DFT results

| Crystal | Symmetry | System | Functional | Remark | Result |
|---|---|---|---|---|---|
| (100)-oriented Mg₃SSe₂ surface | I4̄m2, tetragonal | d_slab = 8.3 Å | DFT-PBEsol | - | surface energy σ 0.5 J m⁻² |
| (100)-oriented NbTiO₄ surface | Cmmm, orthorhombic | d_slab = 6.7 Å | DFT-PBEsol | doubtful: it includes the strain energy of another functional's geometry | surface energy σ 0.8 J m⁻² |
| Lu₄Pt₂CoNiSb₄ | R3m, rhombohedral | - | DFT-PBEsol | - | D_calc 11.18 g cm⁻³; ⟨d_NN⟩ 2.681 angstrom; unit-cell parameter a 4.462 angstrom; unit-cell parameter c 43.80 angstrom; mean separation ⟨d⟩ between nickel and its 8 closest neighbors 2.705 angstrom; mean separation ⟨d⟩ between cobalt and its 8 closest neighbors 2.682 angstrom |
| Tl₃VSe₃S | R3m, rhombohedral | - | MACE-MPA-0 (machine-learned potential) | - | v_t (polycrystal) 1.177 km/s; elastic-constant Debye temperature T_D 127.8 K |
| ordered AlP₀.₅Sb₀.₅ | P4̄m2, tetragonal | neutral aluminum vacancy, 32-atom host supercell | DFT-PBEsol | - | mean radial shift ⟨Δr⟩ of the defect's first neighbours (negative if inward) -0.265 angstrom; greatest distance moved by any host atom 0.530 angstrom |
| (100)-oriented BaBiO₂Cl surface | Cmcm, orthorhombic | d_slab = 5.8 Å | PBEsol+D3(BJ) | doubtful: it includes the strain energy of another functional's geometry | surface energy σ 1.1 J m⁻² |
| Cs₂Pb₂I₅Br | I4/mmm, tetragonal | - | DFT-r2SCAN | - | D_calc 4.693 g cm⁻³; ⟨d_NN⟩ 3.359 angstrom; unit-cell parameter a 8.972 angstrom; unit-cell parameter c 12.26 angstrom; mean separation ⟨d⟩ between bromine and its 2 closest neighbors 2.971 angstrom; mean separation ⟨d⟩ between iodine and its 2 closest neighbors 3.171 angstrom |
| In6AlP2As5 | Cm | Pb substituting for In (site 1 of 6), 8.33% Pb | DFT-PBEsol | - | unit-cell parameter a 18.49 angstrom; lattice constant b 4.241 angstrom; unit-cell parameter c 10.40 angstrom; average nearest-neighbor distance at the 4-coordinate dopant site 2.746 angstrom; atomic volume change ΔΩ/Ω_0 1.675 % |
| CdZnSeTe | Cm | neutral Zn-on-Cd antisite (site 2 of 3), 24-atom cell | DFT-r2SCAN | - | mean radial shift ⟨Δr⟩ of the defect's first neighbours (negative if inward) -0.134 angstrom; greatest distance moved by any host atom 0.172 angstrom |
| IrCoSi₄ | R3̄m, rhombohedral | neutral silicon vacancy (10-fold site), 24-atom host supercell | DFT-PBEsol | - | mean radial shift ⟨Δr⟩ of the defect's first neighbours (negative if inward) 0.011 angstrom; greatest distance moved by any host atom 0.189 angstrom |
| TiNbGe4 | F222 | Ta substituting for Nb, 16.7% Ta | DFT-r2SCAN | - | unit-cell parameter a 5.023 angstrom; lattice constant b 8.673 angstrom; unit-cell parameter c 8.808 angstrom; average nearest-neighbor distance at the 10-coordinate dopant site 2.800 angstrom; atomic volume change ΔΩ/Ω_0 -0.003 % |
| ordered TiSi₀.₅Ge₀.₅ | Pmmm, orthorhombic | - | DFT-PBEsol | - | formation energy from the elements -0.6 eV atom⁻¹ |